compound  symmetry  method  E(VB) − E(VB−1) [eV]
K2CaNb2O7  I4/mmm  r2SCAN  0.00